First-principles data

1. pristine tungsten (110) substrate, surface W atom (bonded to 10 W, and to 2 C of the adsorbate; 0.1 Å above the adsorbate-free surface's top heavy atom) beside intact adsorbed Ru(EtCp)2, adsorbed at an areal density of 0.88/nm²: r2SCAN ΔSCF on r2SCAN+rVV10 geometries (remark: its lab check passed, but had no case like this; partly dissociated, with a bond stretched by over 18%) W 4f7/2 core-electron binding energy (CEBE) from EF on a scale anchored to one measured line 31.28 eV, W 4f7/2 BE shift from the substrate signal -0.11 eV, initial-state contribution to the W 4f7/2 core-level shift relative to the substrate peak 0.03 eV, ΔBE_final(W 4f7/2) vs. substrate peak -0.14 eV
2. insertion channel of the gas-phase SiCl₂ + TiCl₄ reaction leading to Ti(SiCl₃)Cl₃: PBE0-D3(BJ)//ωB97X-D3(BJ) (remark: the same calculation in ωB97M-V missed its lab check on activation energies; a lower saddle may exist) activation enthalpy at 298 K relative to the separated reactants on the singlet surface -13.3 kJ mol⁻¹
3. elementary step Ti(NH₃)F* → TiF* + NH₃* on TiN(100) with mixed N/Ti termination: harmonic transition-state theory on r2SCAN+rVV10//rev-vdW-DF2 (remark: the same calculation in rev-vdW-DF2 missed its lab check on barriers) 200 °C forward rate constant, log10(k/s⁻¹) 6.5, 300 °C forward rate constant, log10(k/s⁻¹) 7.6, 400 °C forward rate constant, log10(k/s⁻¹) 8.4
4. 3C-silicon carbide (No. 216), interstitial iron: DFT-HSE06 (remark: a lower state may be missing; less sure for a partly filled d or f shell; this method missed its lab check) (0/2+) charge transition level above the VBM 1.39 eV, (0/2+) charge transition level below the CBM 0.84 eV
5. aqueous half-reaction [Sn(OH)2(H2O)4]²⁺ + 2 e⁻ ⇌ [Sn(OH)2(H2O)] + 3 H2O: ωB97M-V/SMD//B3LYP-D4 with 12 explicit outer waters (remark: the method's mean absolute error on like measurements is 0.19 V) standard electrode potential vs SHE -0.07 V
6. the gas-phase reaction Rh(Me-amd)(CO)2 → Rh(CO)2 + Me-amd, Me-amd: N,N'-dimethylacetamidinato: a collision-limit estimate on ωB97M(2)//PBE0-D3(BJ) (remark: not checked against measurements; far from the other functionals) log10(k∞,max/s⁻¹) at 200 °C -24.5, log10(k∞,max/s⁻¹) at 300 °C -16.7, log10(k∞,max/s⁻¹) at 400 °C -11.1
7. oxygen vacancy near the interface of silicon (111) with SiO₂, site in the amorphous SiO₂ film, 1.0 Å off interface 2, CN = 2 (Si): DFT-HSE06 (remark: one site in one model) M_tot (spin) for charge state +2 0.00 μ_B, d_min(Si–Si) across the vacancy, q = +2 4.96 Å
8. Ca/O co-substituted wurtzite Al₀.₇₅Sc₀.₂₅N (2.08% of cation sites Ca, 2.08% of anion sites O), zero pressure, one Al₃₅Sc₁₂CaN₄₇O SQS: DFT-HSE06 open-circuit longitudinal sound velocity along the c axis 9.28 km/s